KAu2PO4 (No. 121), in the unit cell of KAg2PO4 / r²SCAN / density of states within about 0.2 eV of the Fermi energy: 0.053 states/eV per atom
Ti2CrCoPt2Al2 (No. 47), [100] axis strained uniaxially by +1.5% / GGA-PBEsol / density of states within about 0.2 eV of the Fermi energy: 0.473 states/eV per atom / spin polarization near E_F: 6.73 % / largest single-site spin moment (m_max): 0.604 μ_B / strain-induced change in total energy: 1.813 meV/atom / uniaxial normal stress (compression negative): 3.072 GPa
Sn2Pb5Si (No. 25) / vdW-DF2 / density of states within about 0.2 eV of the Fermi energy: 0.325 states/eV per atom
Hf2O (No. 136) / HSE / density of states within about 0.2 eV of the Fermi energy: 0.308 states/eV per atom
FePd2PtNi4 (No. 47) / r²SCAN / density of states within about 0.2 eV of the Fermi energy: 0.942 states/eV per atom / spin polarization near E_F: -69.04 % / arithmetic mean of the Voigt and Reuss shear moduli: 84.28 GPa / E_VRH: 222.5 GPa / largest single-site spin moment (m_max): 3.314 μ_B / Poisson's ratio (Hill): 0.320
AuAgBr5 (No. 12), biaxially strained by +1.6% in the (100) plane, cell otherwise fixed / vdW-DF-cx / density of states within about 0.2 eV of the Fermi energy: 0.557 states/eV per atom
Ir2NiCu2Al5 (No. 8), +3% (010) biaxial strain / r²SCAN / density of states within about 0.2 eV of the Fermi energy: 0.355 states/eV per atom / strain-induced change in total energy: 19.02 meV/atom / mean in-plane stress (negative in compression): 6.841 GPa
ZrFeSi (No. 129), in the unit cell of LuFeSi / r²SCAN / density of states within about 0.2 eV of the Fermi energy: 0.384 states/eV per atom / arithmetic mean of the Voigt and Reuss shear moduli: 77.65 GPa / E_VRH: 186.7 GPa / c11: 221.8 GPa / c12: 56.20 GPa / c13: 51.88 GPa
ZrHf4Co (No. 123), [001] axis strained uniaxially by +1.2% / LDA / density of states within about 0.2 eV of the Fermi energy: 1.089 states/eV per atom
Ti4W5 (No. 164) / TM / density of states within about 0.2 eV of the Fermi energy: 1.249 states/eV per atom
BaCu (Pnma) / TM / density of states within about 0.2 eV of the Fermi energy: 0.664 states/eV per atom
AuPb4P2 (No. 12) / WC / density of states within about 0.2 eV of the Fermi energy: 0.350 states/eV per atom
Cu3In2Sb (Amm2) / LDA / density of states within about 0.2 eV of the Fermi energy: 0.343 states/eV per atom
nickeline (NiAs) (P63/mmc), +2.25% biaxial strain in the (0001) plane / r²SCAN+SOC / density of states within about 0.2 eV of the Fermi energy: 0.571 states/eV per atom / average Fermi velocity: 5.432 10⁵ m/s
CrMoO6 (P4/mmm) / GGA-PBEsol / density of states within about 0.2 eV of the Fermi energy: 0.487 states/eV per atom
RhPdAs (No. 129), [100] axis strained uniaxially by +0.8% / GGA-PBEsol / density of states within about 0.2 eV of the Fermi energy: 0.148 states/eV per atom / strain-induced change in total energy: 0.414 meV/atom / uniaxial normal stress (compression negative): 1.111 GPa
ScIrCoGe (No. 216) / HSE / density of states within about 0.2 eV of the Fermi energy: 0.256 states/eV per atom / spin polarization near E_F: 66.31 % / largest single-site spin moment (m_max): 1.581 μ_B
ZrTa3Pt2Ge4 (No. 8), [001] axis strained uniaxially by -1% / r²SCAN / density of states within about 0.2 eV of the Fermi energy: 0.352 states/eV per atom / strain-induced change in total energy: 0.671 meV/atom / uniaxial normal stress (compression negative): -1.232 GPa
YbPt (No. 221) / MGGAC / density of states within about 0.2 eV of the Fermi energy: 0.289 states/eV per atom / average Fermi velocity: 3.495 10⁵ m/s
W3Au (Pm-3n), +1.6% uniaxial strain along [111], other dimensions held / GGA-PBEsol (remark: doubtful) / density of states within about 0.2 eV of the Fermi energy: 0.639 states/eV per atom
Co5Ga3 (No. 65) / LDA / density of states within about 0.2 eV of the Fermi energy: 1.221 states/eV per atom / spin polarization near E_F: -51.17 % / largest single-site spin moment (m_max): 1.402 μ_B
SrNbS3 (No. 221) / LDA (VWN) / density of states within about 0.2 eV of the Fermi energy: 0.290 states/eV per atom
MnP-type PdSn / r²SCAN / density of states within about 0.2 eV of the Fermi energy: 0.231 states/eV per atom
Np (P4/nmm) / PBEsol+SOC / density of states within about 0.2 eV of the Fermi energy: 2.417 states/eV per atom
Cr3Ge (No. 194) / WC / density of states within about 0.2 eV of the Fermi energy: 0.946 states/eV per atom
Rb2CsRuF6 (No. 225) / r²SCAN (remark: doubtful: the average over energy may be far from the value at the Fermi level itself, and can even change the other way) / density of states within about 0.2 eV of the Fermi energy: 0.822 states/eV per atom
h-ditungsten trinitride, at a pressure of 1.5 GPa / HSE06+D3(BJ) / density of states within about 0.2 eV of the Fermi energy: 0.269 states/eV per atom
Mn2Au4Ni3 (C2/m) / HISS / density of states within about 0.2 eV of the Fermi energy: 0.233 states/eV per atom / spin polarization near E_F: -9.38 % / largest single-site spin moment (m_max): 4.423 μ_B
Cd9Li (Pmmm) / optPBE-vdW (remark: doubtful: it relaxed to a cell whose proportions differ from the given one's by over 8%) / density of states within about 0.2 eV of the Fermi energy: 0.308 states/eV per atom
BaYPb (No. 139) / LAK / density of states within about 0.2 eV of the Fermi energy: 0.362 states/eV per atom
In2BP2As (No. 8) / GGA-PBEsol / density of states within about 0.2 eV of the Fermi energy: 0.038 states/eV per atom
PdCoPt4 (No. 47) / GGA-PBEsol / density of states within about 0.2 eV of the Fermi energy: 1.435 states/eV per atom / spin polarization near E_F: -18.13 % / largest single-site spin moment (m_max): 1.944 μ_B / magnetocrystalline anisotropy per atom (positive favours an easy axis over an easy plane): -0.046 meV/atom / MAE per unit volume (positive for easy-axis anisotropy): -0.513 MJ/m³ / orbital moment m_orb of the most strongly magnetic element: 0.029 μ_B